Simulation summary

r2SCAN+rVV10 gives the reaction Hf(OtBu)4 → C16H35HfO4* + H* (by C-H scission; Hf(OtBu)4 = tetrakis(tert-butoxo)hafnium) at a full inhibitor layer of ethanol (bound by EtOH → C2H5O* + ½ H2; 4.7 per nm²) on Cu (111), bare (1.48 nm² cell) (remark: not checked against measurements; an unconfirmed saddle; the inhibitors move aside, over an unknown barrier) an E_TS − E(separated reactants) of 0.83 eV, an activation barrier from the adsorbed state of 1.76 eV and a transition-state destabilization by the inhibitor (positive if raised), inhibited minus uninhibited surface at their respective best sites of 1.18 eV.